unsupported (100) nanosheet comprising 6 cationic layers of m-Hf0.5Zr0.5O2 (P21/c), Hf/Zr/Hf/Zr plane sequence, 1 O replaced per side per 27 Å² cell, with 2 F for every O removed; r2SCAN+rVV10 (remark: not checked against measurements); interlayer relaxation between cation layers 1 and 2 relative to the bulk (numbered from the surface, averaged over both faces): 1.1 %; interlayer relaxation between cation layers 2 and 3 relative to the bulk (numbered from the surface, averaged over both faces): 0.2 %; interlayer relaxation between cation layers 3 and 4 relative to the bulk (numbered from the surface, averaged over both faces): -0.1 %
polar o-phase (Pca21) ZrO2 (100) film with 6 layers of metal ions and vacuum on both sides, polar along c, 1 × (2 N in place of 3 O) on each face of the 26 Å² cell; r2SCAN+rVV10 (remark: not checked against measurements); interlayer relaxation between cation layers 1 and 2 relative to the bulk (numbered from the surface, averaged over both faces): -5.7 %; interlayer relaxation between cation layers 2 and 3 relative to the bulk (numbered from the surface, averaged over both faces): -1.2 %; interlayer relaxation between cation layers 3 and 4 relative to the bulk (numbered from the surface, averaged over both faces): 0.2 %
unsupported (0001)-oriented slab of 4 cation layers from the P-3m1 hexagonal polymorph of La2O3, N-substituted ending, 1 replacements of 3 O by 2 N per face per 53 Å² cell, 2×2, hkl relative to a 3.9 Å × 3.9 Å × 6.1 Å cell; r2SCAN+rVV10 (remark: not checked against measurements); interlayer relaxation between cation layers 1 and 2 relative to the bulk (numbered from the surface, averaged over both faces): 0.1 %; interlayer relaxation between cation layers 2 and 3 relative to the bulk (numbered from the surface, averaged over both faces): 0.8 %
a free-standing (100) film of 6 cation layers cut from rutile (P42/mnm) TiO2, 2×2 cell, with 5 HF taken up on each face per 54 Å² cell; r2SCAN+rVV10 (remark: not checked against measurements); interlayer relaxation between cation layers 1 and 2 relative to the bulk (numbered from the surface, averaged over both faces): 0.1 %; interlayer relaxation between cation layers 2 and 3 relative to the bulk (numbered from the surface, averaged over both faces): 0.7 %; interlayer relaxation between cation layers 3 and 4 relative to the bulk (numbered from the surface, averaged over both faces): 0.0 %
free-standing θ-Al2O3(001) slab (C2/m) with 6 cation layers, planes indexed in a 11.8 × 2.9 × 5.6 Å lattice, strained by -2% along both in-plane axes, bare surfaces; r2SCAN+rVV10 (remark: this method missed its lab check); interlayer relaxation between cation layers 1 and 2 relative to the bulk (numbered from the surface, averaged over both faces): 1.9 %; interlayer relaxation between cation layers 2 and 3 relative to the bulk (numbered from the surface, averaged over both faces): 1.5 %; interlayer relaxation between cation layers 3 and 4 relative to the bulk (numbered from the surface, averaged over both faces): -0.3 %
unsupported 8-cation-layer HfO2 (100) slab cleaved from the tetragonal P42/nmc phase, indexed with a = 3.6 Å, b = 3.6 Å, c = 5.2 Å, 1 × (O → NH) per 37 Å² on each surface; r2SCAN+rVV10 (remark: not checked against measurements; it may have no barrier to the lower form; only metastable); interlayer relaxation between cation layers 1 and 2 relative to the bulk (numbered from the surface, averaged over both faces): -15.6 %; interlayer relaxation between cation layers 2 and 3 relative to the bulk (numbered from the surface, averaged over both faces): 5.2 %; interlayer relaxation between cation layers 3 and 4 relative to the bulk (numbered from the surface, averaged over both faces): 0.9 %; interlayer relaxation between cation layers 4 and 5 relative to the bulk (numbered from the surface, averaged over both faces): -1.6 %
Pbcn GeO2 (001) slab model (α-PbO2 prototype, 10 cation layers, no substrate), hkl relative to a 4.3 Å × 5.3 Å × 4.8 Å cell, unpassivated; r2SCAN+rVV10 (remark: this method missed its lab check); interlayer relaxation between cation layers 1 and 2 relative to the bulk (numbered from the surface, averaged over both faces): 0.6 %; interlayer relaxation between cation layers 2 and 3 relative to the bulk (numbered from the surface, averaged over both faces): 0.5 %; interlayer relaxation between cation layers 3 and 4 relative to the bulk (numbered from the surface, averaged over both faces): 0.0 %; interlayer relaxation between cation layers 5 and 6 relative to the bulk (numbered from the surface, averaged over both faces): 0.0 %